Calculated properties

W₃GeSi₅ (space group Cm, monoclinic) / DFT-PBEsol / atomic volume: 14 Å³/atom
RbMoRuAs₂ (100) surface (space group I-4m2, tetragonal), 3.9-Å-thick slab / DFT-PBE / electronic density of states near the Fermi level (within about 0.2 eV): 1.000 states/eV per atom
Ba3SrNb2O9 (space group P-3m1), Ta substituting for Nb, 1 in 4 / DFT-PBEsol / calculated largest spacing between adjacent energy levels near the Fermi level: 2.980 eV / calculated HOMO-LUMO gap: 2.980 eV
ordered Ge₀.₁Si₀.₉ (space group I-4m2, tetragonal), point defect Ga_Si (site 4 of 5), 5.56% Ga substitution / DFT-r2SCAN / calculated largest spacing between adjacent energy levels near the Fermi level: 0.539 eV / calculated HOMO-LUMO gap: 0.000 eV
In2Ga2AsSb3 (space group P1), neutral In-on-Ga antisite (next to 1 As and 3 Sb), 32-atom cell, from the pure elements / r2SCAN+D4 (remark: doubtful: it includes the strain energy of another functional's geometry) / energy of formation: 0.0 eV
PbSnSTe (11-20) surface (space group R3m, rhombohedral), 8.6-Å-thick slab / DFT-PBE (remark: doubtful: it includes the strain energy of another functional's geometry) / specific surface energy: 0.2 J m-2
SrSnSe₂ (11-20) surface (space group R-3m, rhombohedral), 8.8-Å-thick slab / DFT-PBE / calculated band-gap energy: 1.6 eV
In₂S₃ (diindium trisulfide) (space group R-3c, rhombohedral), (0001) facet, 5.9-Å-thick slab / DFT-PBEsol / average nearest-neighbor distance: 2.447 angstrom / slab thickness between the outermost nuclei: 3.187 angstrom / shortest interatomic distance d_min: 2.402 angstrom